First-principles data

| Compound | System | Theory | Remark | Result |
|---|---|---|---|---|
| organosilicate glass (SiCOH) with two methyl groups to three Si (modelled as Si27C18O45H54) | one H2 molecule, at one cell's lowest site, centred 2.69 Å from the nearest atom of the undisturbed glass, closest contact H to H 2.53 Å, at rest | r2SCAN+rVV10 | the glass is a bond-switching model | Bader charge of the molecule 0.00 e; bond length in the molecule 0.746 Å; largest displacement of an atom of the glass 0.07 Å; strain energy of the glass 0.00 eV |
| C96H54 model of a-C:H at 36 at% H | one NO molecule, at rest in the lowest-energy site of one cell, centered 2.64 Å from the nearest atom of the pristine glass, shortest contact N–H 2.37 Å | r2SCAN+rVV10 | the glass is a bond-switching model; the search can miss sites where the gas takes an electron or reacts | Bader charge of the molecule -0.07 e; share of the free molecule's spin that stays on it 1; bond length in the molecule 1.171 Å; largest displacement of an atom of the glass 0.01 Å; strain energy of the glass 0.00 eV |